- gas-phase reaction ReO3Me + NH3 → ReO3(NH2) + CH4: ωB97M(2)//PBE0-D3(BJ) (remark: not checked against measurements; the barrier from the reactants' complex may be much higher) single-step enthalpy barrier at 298 K from separated reactants 165.1 kJ/mol
- gas-phase reaction SbEt3 + NH3 → SbEt2(NH2) + C2H6: ωB97M-V//PBE0-D3(BJ) (remark: not checked against measurements; the barrier from the reactants' complex may be much higher) single-step enthalpy barrier at 298 K from separated reactants 201.4 kJ/mol, Gibbs free energy of activation at 298 K and 1 bar (one step, relative to separated reactants) 245 kJ/mol, Gibbs free energy of activation at 500 K and 1 bar (one step, relative to separated reactants) 274 kJ/mol, Gibbs free energy of activation at 700 K and 1 bar (one step, relative to separated reactants) 303 kJ/mol
- gas-phase reaction Zr(nPr)4 → ZrH(nPr)3 + propene: r2SCAN-D4//ωB97M-V (remark: not checked against measurements; the saddle lies below the separated products) one-step enthalpy of the transition state relative to the reactants at 298 K 87.7 kJ/mol
- gas-phase reaction Si(CH3)2(N(CH3)2)2 + cyclo[NHSiH2NHSiH2] → Si(CH3)2(N(CH3)2)(NHSiH2NHSiH2N(CH3)2), second reactant: a molecular model of a silazane ring of two Si; surface modeled: silicon nitride: r2SCAN-D4//ωB97X-D3(BJ) (remark: not checked against measurements; a structure keeps a stray imaginary mode) ΔH‡(298 K) relative to separated reactants on the singlet surface 40.9 kJ/mol
- gas-phase reaction Al(CH2CHCH2)(CH3)2 → Al(CH3) + CH3CH2CHCH2: rev-vdW-DF2//PBE0-D3(BJ) (remark: the same calculation in ωB97M-V missed its lab check on main-group barriers) Eyring activation enthalpy at 298 K (single step) 224.4 kJ/mol
- gas-phase reaction cyclo[C(CH(CH3)2)CH2CH2C(CH3)CHCH] → cyclo[C(C(CH3)2)CH2CHC(CH3)CHCH] + H2: PBE0-D3(BJ) (remark: the same calculation in ωB97M-V missed its lab check on main-group barriers) Eyring activation enthalpy at 298 K (single step) 422.5 kJ/mol, activation entropy at 298 K and 1 bar (one step) -1 J/(mol K)
- gas-phase reaction SiI4 + H2O → SiI3(OH) + HI: PBE0-D3(BJ) (remark: not checked against measurements; the barrier from the reactants' complex may be much higher) single-step enthalpy barrier at 298 K from separated reactants 71.6 kJ/mol, entropy of the transition state relative to the separated reactants at 298 K and 1 bar, single step -137 J/(mol K)
- gas-phase silylation Ir(EtCp)(chd) + SiH4 → Ir(SiH3)(chd) + EtCpH, EtCpH: 1-ethylcyclopentadiene, chd: 1,3-cyclohexadiene: PBE0-D3(BJ)//ωB97X-D3(BJ) (remark: not checked against measurements; the saddle lies below the separated products; part of the path wasn't followed, so the barrier may be higher) ΔH‡(298 K) relative to separated reactants on the singlet surface 87.4 kJ/mol
- gas-phase reaction ZrI4 + HF → ZrFI3 + HI: ωB97M-V//PBE0-D3(BJ) (remark: not checked against measurements; the barrier from the reactants' complex may be much higher) single-step enthalpy barrier at 298 K from separated reactants 4.8 kJ/mol, Gibbs free energy of activation at 298 K and 1 bar (one step, relative to separated reactants) 42 kJ/mol, Gibbs free energy of activation at 500 K and 1 bar (one step, relative to separated reactants) 68 kJ/mol, Gibbs free energy of activation at 700 K and 1 bar (one step, relative to separated reactants) 94 kJ/mol
- gas-phase reaction Te(OiPr)2 + NH3 → Te(NH2)(OiPr) + iPrOH: PBE0-D3(BJ) (remark: not checked against measurements; the barrier from the reactants' complex may be much higher) single-step enthalpy barrier at 298 K from separated reactants 67.4 kJ/mol, entropy of the transition state relative to the separated reactants at 298 K and 1 bar, single step -155 J/(mol K)
- gas-phase reaction Pt(CH3)2(cod) → Pt(cyclo[CH2CH2CHCHCH2CHCHCH])(CH3) + CH4, cod: 1,5-cyclooctadiene: ωB97M-V//PBE0-D3(BJ) (remark: this method missed its lab check on main-group barriers; a bond opens before this saddle, over an unknown barrier) Eyring activation enthalpy at 298 K (single step) 226.3 kJ/mol
- gas-phase reaction Se(NEt2)2 + H2O → Se(NEt2)(OH) + HNEt2: ωB97M-V//PBE0-D3(BJ) (remark: not checked against measurements; the barrier from the reactants' complex may be much higher) single-step enthalpy barrier at 298 K from separated reactants 125.3 kJ/mol, Gibbs free energy of activation at 298 K and 1 bar (one step, relative to separated reactants) 171 kJ/mol, Gibbs free energy of activation at 500 K and 1 bar (one step, relative to separated reactants) 203 kJ/mol, Gibbs free energy of activation at 700 K and 1 bar (one step, relative to separated reactants) 235 kJ/mol
- the gas-phase reaction BiH2(OEt) → BiH + EtOH: CCSD(T)//PBE0-D3(BJ) (remark: not checked against measurements; the products need a change of spin) one-step enthalpy of the transition state relative to the reactants at 298 K 144.9 kJ/mol
- gas-phase reaction GeH3(SiH3) → GeH2 + SiH4: CCSD(T)//PBE0-D3(BJ) (remark: the same calculation in ωB97M-V missed its lab check; the saddle lies below the separated products) one-step enthalpy of the transition state relative to the reactants at 298 K 151.3 kJ/mol
- gas-phase reaction SeBr2 + H2O → SeBr(OH) + HBr: PBE0-D3(BJ) (remark: not checked against measurements; the barrier from the reactants' complex may be much higher) single-step enthalpy barrier at 298 K from separated reactants 85.0 kJ/mol, entropy of the transition state relative to the separated reactants at 298 K and 1 bar, single step -145 J/(mol K)
- gas-phase reaction Hf(MeCp)2(CH3)2 + HOSiH2OSiH2OH → Hf(OSiH2OSiH2OH)(MeCp)2(CH3) + CH4, second reactant: a molecular model of a pair of neighbouring silanols; surface modeled: silica: PW6B95-D3(BJ)//ωB97X-D3(BJ) (remark: not checked against measurements; a proton relay through the neighboring OH wasn't searched, and can be far lower) ΔH‡(298 K) relative to separated reactants on the singlet surface -12.8 kJ/mol
- the gas-phase reaction ZnH(vinyl) → Zn + C2H4: ωB97M-V//PBE0-D3(BJ) (remark: not checked against measurements; spin-contaminated) one-step enthalpy of the transition state relative to the reactants at 298 K 328.6 kJ/mol, Gibbs free energy of activation at 298 K and 1 bar (one step) 326 kJ/mol, Gibbs free energy of activation at 500 K and 1 bar (one step) 324 kJ/mol, Gibbs free energy of activation at 700 K and 1 bar (one step) 323 kJ/mol
- NbF5 + HN(CH3)2 → Nb(N(CH3)2)F4 + HF (protonolysis, gas phase): PW6B95-D3(BJ)//ωB97X-D3(BJ) (remark: the same calculation in ωB97M-V missed its lab check on activation energies; the saddle lies below the separated products) ΔH‡(298 K) relative to separated reactants on the singlet surface 36.1 kJ/mol
- gas-phase ligand exchange Ta((CH3)3CN)(N(CH3)2)3 + Si2H6 → TaH((CH3)3CN)(N(CH3)2)2 + CH3N(CH3)SiH2SiH3: PBE0-D3(BJ)//ωB97X-D3(BJ) (remark: not checked against measurements; the saddle lies below the separated products) ΔH‡(298 K) relative to separated reactants on the singlet surface 21.3 kJ/mol
- gas-phase reaction between WOCl4 and H2 yielding the addition product WH(OH)Cl4: ωB97M-V//ωB97X-D3(BJ) (remark: not checked against measurements) ΔH‡(298 K) relative to separated reactants on the singlet surface 201.0 kJ/mol
- gas-phase reaction Hf(MeCp)(NMe2)3 → Hf(MeCp)H(NMe2)2 + MeN=CH2: ωB97M(2)//PBE0-D3(BJ) (remark: not checked against measurements) one-step enthalpy of the transition state relative to the reactants at 298 K 189.2 kJ/mol
- gas-phase reaction Si(CH3)3(NHSi(CH3)3) + SiF(OH)(OSiH3)2 → Si(CH3)3(OSiF(OSiH3)2) + Si(CH3)3(NH2), second reactant: a molecular model of a silanol beside a fluoride; surface modeled: silica: ωB97M-V//ωB97X-D3(BJ) (remark: not checked against measurements) ΔH‡(298 K) relative to separated reactants on the singlet surface 48.2 kJ/mol
- gas-phase reaction Si(CH3)3(OCH(CH2N(CH3)2)(CH3)) → CH3N(CH3)CH2CHCH2 + Si(CH3)3(OH): r2SCAN+rVV10//PBE0-D3(BJ) (remark: the same calculation in ωB97M-V missed its lab check on main-group barriers) Eyring activation enthalpy at 298 K (single step) 240.6 kJ/mol
- BCl3 + NH3 → BCl2NH2 + HCl (gas-phase protonolysis): CCSD(T)//ωB97X-D3(BJ) (remark: the same calculation in ωB97M-V missed its lab check on activation energies) ΔH‡(298 K) relative to separated reactants on the singlet surface 24.0 kJ/mol
- gas-phase reaction SbI3 + NH3 → SbI2(NH2) + HI: ωB97M-V in PySCF (remark: not checked against measurements; the saddle lies below the separated products; the barrier from the reactants' complex may be much higher) single-step enthalpy barrier at 298 K from separated reactants 69.9 kJ/mol
- oxidative addition RhCl(PF3)2(g) + SiH2Cl2(g) → Rh(SiH2Cl)Cl2(PF3)2(g): PBE0-D3(BJ)//ωB97X-D3(BJ) (remark: the same calculation in ωB97M-V missed its lab check on activation energies) ΔH‡(298 K) relative to separated reactants on the singlet surface -42.3 kJ/mol
- the gas-phase oxidative addition Ru(tmm)(CO)2 + N2H4 → Ru(NH2)2(tmm)(CO)2, tmm: trimethylenemethane: r2SCAN-D4//ωB97X-D3(BJ) (remark: the same calculation in ωB97M-V missed its lab check on activation energies; spin-contaminated) ΔH‡(298 K) relative to separated reactants on the singlet surface 133.7 kJ/mol
- the gas-phase abstraction Ni(acac)2 + H → Ni(CH3C(O)CHC(CH2)O)(acac) + H2, acac: acetylacetonate: r2SCAN-D4//ωB97X-D3(BJ) (remark: the same calculation in ωB97M-V missed its lab check on activation energies; a ground state's spin is unsure) transition-state enthalpy relative to the free reactants at 298 K for the quartet pathway -3.9 kJ/mol
- gas-phase reaction TeH(NMe2) → Te + HNMe2: PBE0-D3(BJ) (remark: not checked against measurements; the products need a change of spin) one-step enthalpy of the transition state relative to the reactants at 298 K 129.9 kJ/mol, entropy of activation at 298 K and 1 bar (one step) -5 J/(mol K)
- gas-phase reaction Se(NiPr2)2 → SeH(NiPr2) + iPrN=CMe2: PBE0-D3(BJ) (remark: not checked against measurements) one-step enthalpy of the transition state relative to the reactants at 298 K 154.8 kJ/mol, entropy of activation at 298 K and 1 bar (one step) -2 J/(mol K)
- formation of BBr2 and SiBrCl3 from BBr3 and SiCl3 via gas-phase abstraction: ωB97M-V//ωB97X-D3(BJ) (remark: this method missed its lab check on activation energies) enthalpic barrier at 298 K from infinitely separated reactants along the doublet reaction path 45.7 kJ/mol
- gas-phase reaction Nb(N(CH3)2)5 → NbH(N(CH3)2)4 + CH3NCH2: ωB97M-V//PBE0-D3(BJ) (remark: this method missed its lab check on main-group barriers; the saddle lies below the separated products) Eyring activation enthalpy at 298 K (single step) 146.4 kJ/mol